| Formula | Symmetry | System | Theory | Remark | Result |
|---|---|---|---|---|---|
| amorphous oxide with a metal composition of In:Ga:Zn = 1:1:2 | - | O atom (bonded to 1 In, 1 Ga and 2 Zn; 3.16 Å from the defect) at an O vacancy holding one H (charge +1; as H on metal; the missing O was bonded to 1 In, 1 Ga and 2 Zn; nearest metals Zn at 1.9 Å, Zn at 1.9 Å, In at 2.3 Å, Ga at 2.9 Å and Ga at 3.6 Å) | HSE06 on r²SCAN geometries | such values missed their lab check; a learned potential made the glass | ¹⁷O NMR quadrupolar coupling parameter C_Q 4.12 MHz |
| OH-terminated amorphous InGaZnO4 (6.9 OH nm⁻²) | - | Si atom (bonded to 2 H and 2 I, and to O of the surface) of intact adsorbed SiH2I2, 0.86 nm⁻² coverage | r²SCAN on r²SCAN+rVV10 geometries | one small patch, and a learned potential made the glass; the surface is metastable, as it has a lower form; at best metastable, as a reacted form is lower | ground-state partial charge on Si from Bader analysis 2.46 e; final-state Bader charge of Si, including the core-hole charge 1.40 e; Bader electrons gained by the adsorbate upon core-hole creation (overestimates the charge transfer) 0.26 |
| sublimation 1/2 Al2(C3H7S)6(s) → AlC9H21S3(g) (C3H7S has SMILES CC(C)[S-]) | - | molecular crystal, space group P-1, 1 formula unit per primitive cell, an ordered model of a disordered crystal | rev-vdW-DF2 | this method missed its lab check on differences between like compounds; this functional's sublimation energies depend on the pseudopotentials | vibrationless sublimation energy Δ_subE at 0 K 175.8 kJ mol⁻¹; sublimation enthalpy at 298 K from the static energy with a −2RT correction 170.9 kJ mol⁻¹ |
| gaseous GaFCl⁺ | - | singlet, cation of: chlorofluorogallium | ωB97X-D3(BJ) | - | harmonic vibrational wavenumber (mode 1 of 4, in increasing order) 148 cm^-1; harmonic vibrational wavenumber (mode 2 of 4, in increasing order) 149 cm^-1; harmonic vibrational wavenumber (mode 3 of 4, in increasing order) 507 cm^-1; harmonic vibrational wavenumber (mode 4 of 4, in increasing order) 852 cm^-1 |
| amorphous HfO2 surface with an OH density of 6.7 nm⁻² | - | reaction APTES → C9H22NO3Si* + H* (by N-H scission; APTES = (3-aminopropyl)triethoxysilane), 1.19 nm² surface unit cell, gas-phase pressure of 10 Pa | transition-state theory on rev-vdW-DF2//r²SCAN+rVV10 | this method missed its lab check on sticking probabilities; a by-product's leaving isn't counted; a higher saddle may lie on the way; an unconfirmed saddle; one patch of a glass that a learned potential made; the product can fall back, so it assumes a further step that takes 1 s; with estimated vibrations | log10 of the net rate per site in s⁻¹ at 150 °C, for this reaction in the absence of competing ones -11.1; log10 of the net rate per site in s⁻¹ at 250 °C, for this reaction in the absence of competing ones -10.1; log10 of the net rate per site in s⁻¹ at 350 °C, for this reaction in the absence of competing ones -11.2; log10 of the net rate per site in s⁻¹ at 450 °C, for this reaction in the absence of competing ones -12.0 |
| Mn substituting for Al at the coincidence interface of RuAl(110) with Ti-terminated TiN(111) | - | one solute atom per 1.64 nm², matched at 13:21 surface cells, rotated by 11.3°, TiN strained by 1.7% and -1.2% | r2SCAN | not checked against measurements; an idealized interface, with no sites tried inside the TiN | energy change on moving the solute from a substitutional site in bulk RuAl to the most stable segregation site -0.05 eV |
| α-quartz SiO2 | No. 154 | As–vacancy complex (As_Si–V_O), total magnetic moment 0 μB for q = +1 and 1 μB for q = 0, metastable configuration at q = 0 | r2SCAN | such values missed their lab check | reorganization energy in charge state +1, from the optimized geometry of charge state 0 2.80 eV |
| bixbyite In2O3 | - | interstitial Fe (Fe_i), q = +3, 5 unpaired spins, without phonon-carrier scattering | PBEsol (partly with r²SCAN force constants) + T-matrix and Boltzmann transport | the same calculation in r2SCAN missed its lab check on dopants that give free carriers; the defect's scattering is probably a little low; leaves out scattering by the defect's spin or reorientation; rough, as an atom is too loosely held to be harmonic | κph (T = 300 K, n_def = 1 × 10¹⁷ cm⁻³) 12.7 W/(m K); κ_lat(300 K) at a defect concentration of 1×10¹⁸ cm⁻³ 12.3 W/(m K); κL at 300 K with 1 × 10¹⁹ defects/cm³ 10.4 W/(m K); lattice thermal conductivity (LTC) with 1 × 10^20 defects/cm^3 at T = 300 K 5.86 W/(m K) |
| decomposition of surface-bound CHOH to surface-bound CH and OH on aluminum-terminated Al3Ta(110) | - | - | harmonic transition-state theory on RPBE//rev-vdW-DF2 | - | 200 °C forward rate constant, log10(k/s⁻¹) 12.9; 300 °C forward rate constant, log10(k/s⁻¹) 13.0; 400 °C forward rate constant, log10(k/s⁻¹) 13.0; log10 of the site-normalized backward rate constant in s⁻¹ at unit coverages, 300 °C -3.4 |
| a-InZnO (In:Zn = 5:1) | - | O atom (bonded to 3 In and 1 Zn; to 2 In and 2 Zn without the defect; 2.89 Å from the defect) at an O vacancy holding two H (charge +2; as one H on metal and a hydroxyl; the missing O was bonded to 4 In and 1 Zn; nearest metals Zn at 2.0 Å, In at 2.3 Å, In at 2.6 Å, In at 2.7 Å and In at 2.8 Å) | r2SCAN | such values missed their lab check; a learned potential made the glass | ¹⁷O NMR quadrupolar coupling parameter C_Q -2.48 MHz; EFG asymmetry parameter η 0.19 |
| Ru(0001)/amorphous HfO2/Ru(0001) stack | - | Ru atom (bonded to 1 O at 2.17 Å, 9 Ru at 2.62 to 2.75 Å and 1 Hf at 3.57 Å; in the electrode's outer plane) in a stack | r²SCAN ΔSCF | atoms' shifts narrowly missed their lab check; one small model of the interface; the stack has a lower, rebuilt form | Ru 3d BE shift vs. RuO4(g) (solid from EF, gas from E_vac) -15.37 eV; relative Ru 3d binding energy (mean line inside the electrode set to zero) -0.23 eV |
| bare r-TiO2(110) (r = rutile) | - | reaction Ti* + 4 CH3COOH(g) → Ti vacancy holding 4 H + Ti(CH3COO)4(g) at a top Ti atom (originally bonded to 5 O), in-plane supercell area: 1.15 nm2 | r²SCAN+rVV10 | this method missed its lab check on which materials etch; sensitive to the slab's thickness | overall reaction energy, normalised to the number of atoms removed -1.55 eV |
| benzaldehyde adsorbed on TiN(111), with a full layer of O in the places of the next N | - | associative (non-dissociative) adsorption at 1.08 nm⁻² | rev-vdW-DF2 | an idealized termination; a bond of the surface opens | shortest bond length between an O atom of the adsorbate and an Ti atom of the surface 1.92 Å |
| antiparallel-stacked HfSe2 bilayer in the AbC AcB configuration | - | at 4 GPa vertical pressure, sites listed from the bottom up, capitals for anions | r²SCAN+rVV10 | not checked against measurements | interlayer gap Δz between the interfacial atomic planes 2.815 Å; potential step (top vacuum minus bottom vacuum) 83.4 mV; interlayer shear mode frequency in the rigid-layer approximation 19.3 cm^-1; interlayer breathing mode frequency in the rigid-layer approximation 44.7 cm^-1; mean on-site electrostatic potential of the top layer with respect to that of the bottom layer 65.8 mV; 2D electron density lost by the bottom layer to the top layer -2.02 ×10¹² cm⁻² |
| Si-I | - | Al–Ga complex (Al_Si–Ga_Si), charge -1, spin 1/2, about C3v symmetry, nucleus: Ga with 3 Si at 2.37 Å and 1 Al at 2.60 Å, part of the defect and with the most spin | HSE06 | - | local spin population from Voronoi analysis 0.279 electrons; spin-up minus spin-down s occupation in the atom's PAW sphere 0.006 electrons; spin-up minus spin-down p occupation in the atom's PAW sphere 0.223 electrons; d-orbital spin population in the atom's PAW sphere 0.013 electrons |
| CoAl | No. 221 | suspended (110)-oriented film, 1.2 nm in thickness,, 6 atomic layers thick, top surface covered by an ordered fluorine overlayer at 8.9 atoms nm⁻² | RPBE on rescaled PBEsol geometries | not checked against measurements | E_ads per F atom (vs. ½ F2, negative = exothermic, ZPE excluded) -3.41 eV |
| hydroxylated β-Ga2O3(010), with 5.8 terminal OH and 5.8 bridging OH per nm² | - | reaction OH* + CF3COOH → O2CCF3* + H2O (surface group's replacement), 1.37 nm² cell | HSE06-D3(BJ)//r²SCAN+rVV10 | not checked against measurements; no saddle was found; the barrier from the intact adsorbed state is unknown | energetic span δE, max(Ej − Ei) with state j after state i, desorption included 0.79 eV |
| anatase TiO2 co-doped with 1 Y and 1 V on Ti sites per 8 formula units | - | minimum-energy configuration among those tried, stress σ = 0, SG Cm, ideal anatase axes a ≤ b | PBEsol on r²SCAN+rVV10 geometries | this method missed its lab check; functionals give different space groups | ε∞,aa 6.57; ion-clamped dielectric constant along b 6.23; optical-frequency dielectric constant for E ∥ c 5.49 |
| YPt2In | No. 194 | at the r2SCAN equilibrium geometry | PBEsol + Boltzmann transport with a constant relaxation time | the same calculation in r2SCAN missed its lab check on Hall coefficients for a constant mean free path; the mean Hall coefficient's sign depends on the scattering that is assumed | ordinary low-field Hall coefficient RH for B ∥ a at 295 K (negative for electrons) -0.486 ×10⁻¹⁰ m³/C; low-field ordinary RH (295 K, H ∥ c) 2.14 ×10⁻¹⁰ m³/C; ordinary RH at 295 K (low-field limit, directional average, negative if electron-like) 0.390 ×10⁻¹⁰ m³/C |
| gas-phase dissociation TaCl4(dmp)⁺ → TaCl4⁺ + dmp | - | dmp: 3-dimethylaminopropyl | ωB97M-V//ωB97X-D3(BJ) | not checked against measurements; the ion is at best metastable | D(0 K) 2.20 eV |
| isolated Tc⁰–Au⁰ atom pair | - | lowest-energy electronic solution found, vs. two non-interacting atoms | scalar-relativistic ωB97M-V | not checked against measurements | interaction energy at a separation of 0.4 Å 7727.6 eV; interaction energy at a separation of 0.45 Å 5375.9 eV; interaction energy at a separation of 0.5 Å 3825.2 eV; interaction energy at a separation of 0.6 Å 2090.2 eV; interaction energy at a separation of 0.7 Å 1210.8 eV; interaction energy at a separation of 0.8 Å 712.1 eV |
| amorphous In-Ga-Zn oxide (In:Ga:Zn = 1:1:4) | - | O atom (neighbours Ga at 1.84 Å (which has 3 O), Zn at 1.96 Å (4 O), In at 2.07 Å (6 O); 3.0 Å from the defect) at an O vacancy (charge 0; the missing O was bonded to 1 Ga and 2 Zn; nearest metals Zn at 1.5 Å, Ga at 1.6 Å, Zn at 1.8 Å, Zn at 3.4 Å and In at 3.6 Å), 1 eV broadening, energy scale calibrated to ZnO's measured peak | r²SCAN with half a core hole | such values missed their lab check; a learned potential made the glass | rising-edge energy at 0.25 Mb in the O K-edge absorption spectrum 531.05 eV; O K-edge XAS centroid (528–548 eV) 538.93 eV; position of the 1st of 2 absorption peaks at the O K edge 534.5 eV; O K-edge absorption peak energy (2nd of 2 peaks) 537.1 eV |
| O(2×1)/Mo(110) with threefold-hollow adsorption at θ_O = 0.5 | - | reacted SiH2I2 (split into SiH2 (on O) and 2 × I (on Mo)), 0.89 nm⁻² coverage | r²SCAN on r²SCAN+rVV10 geometries | other products may be lower | work function of the adsorbate-covered surface 4.43 eV |
| Heusler Ni2NbGa | Fm-3m | r2SCAN structure | LAK + Boltzmann transport with a constant mean free path | the same calculation in r2SCAN missed its lab check; the lattice has imaginary phonons at 295 K in one or more functionals | apparent charge-carrier density from the modulus of the mean Hall constant at 295 K 2.05 ×10²² cm⁻³; 295 K Hall mobility per nm of MFP 2.43 cm²/(V s) |
| lanthanum- and yttrium-doped Pca2_1 ZrO2 with the two dopants on 3.12% and 3.12% of the cation sites respectively and 1.56% of the O sites vacant for charge compensation | - | stress-free, single Zr30LaYO63 special quasirandom structure, collective polarization reversal through the nonpolar tetragonal intermediate | r²SCAN+rVV10 | this method missed its lab check; real films switch at far lower fields | intrinsic switching field from the maximum slope of the energy path, forward 8.3 MV/cm; homogeneous-switching coercive field from the path's steepest slope, backward 5.0 MV/cm |
| bare, distorted (100) surface of cubic TaN | - | C atom (bonded to 2 C and O, and to Ta of the surface) of intact adsorbed hexafluoroacetylacetone (enol), 0.65 nm⁻² coverage | r²SCAN ΔSCF on r²SCAN+rVV10 geometries | its lab check passed, but had no case like this; the thin slab distorts; the surface is metastable, as it has a lower form; the slab is probably too thin, so it may be 0.4 eV off | C 1s binding energy (referenced to the Fermi level, calibrated to one measured line) 286.40 eV |
| ZrIr | No. 63 | structure optimized with r2SCAN, axes chosen so that b > c > a | r²SCAN + Boltzmann transport with a constant mean free path | this method missed its lab check; so anisotropic that a polycrystal's value can lie far from the mean | apparent charge-carrier density from the modulus of the mean Hall constant at 295 K 1.30 ×10²² cm⁻³; 295 K Hall mobility per nm of MFP 2.78 cm²/(V s) |
| gas-phase ion-pair formation e⁻ + Si(NH2)(OMe)3 → Si(OMe)3⁺ + NH2⁻ + e⁻ | - | - | PBE0-D3(BJ)//ωB97X-D3(BJ) | not checked against measurements | thermodynamic energy threshold E_thr at 0 K 10.36 eV |
| adsorbate-free Cu (111) facet | - | N atom (bonded to 2 C, and to Cu of the surface) of intact adsorbed imidazole, 1.14 nm⁻² coverage | PBEsol ΔSCF on r²SCAN+rVV10 geometries | not checked against measurements; the hole is probably overscreened in this small cell | core-level N 1s binding-energy shift (relative to N bonded to 2 C in gaseous imidazole, after adding the adsorbate-free surface's work function) 0.23 eV |
| an O vacancy near the interface of HfO2/SiO2 on Si(001) | - | 0.3 Å into the Si from interface 1, the upper (001) face of Si against SiO2, total charge 0, reaction: among the atoms of Si-Si + HCl, a step that breaks Si-Si, Hf-Cl and O-H and forms Si-H, Si-Cl and Si-H | r²SCAN + transition-state theory with a kT/h prefactor | one path at one site in one model; a more direct path may be much lower; an end point may not be fully relaxed; more than one step, with one saddle converged; not checked against measurements | common logarithm of the forward rate coefficient in s⁻¹, with zero-point correction, at 125 °C -8.3; common logarithm of the forward rate coefficient in s⁻¹, with zero-point correction, at 400 °C 0.6 |
| isolated Tc⁰–W⁰ atom pair | - | lowest-energy electronic solution found, vs. two non-interacting atoms | scalar-relativistic CCSD(T) | not checked against measurements; lacks spin-orbit coupling, which matters here | interaction energy at a separation of 2 Å -3.833 eV |
| a-InZnO (In:Zn = 1:5) | - | O atom (bonded to 1 In and 3 Zn; 3.26 Å from the defect) at an O vacancy (charge +2; the missing O was bonded to 2 In and 2 Zn; nearest metals In at 1.8 Å, Zn at 2.2 Å, Zn at 2.5 Å, In at 2.9 Å and Zn at 3.2 Å) | r2SCAN | not checked against measurements; a learned potential made the glass; without the cell's charged background, about 0.2 eV higher per unit of positive charge; with the core hole its sign may differ | initial-state O 1s binding energy relative to the average for oxygen in the defect-free film -0.08 eV; initial-state O 1s core-level binding energy shift relative to the same atom in the defect-free structure -0.09 eV |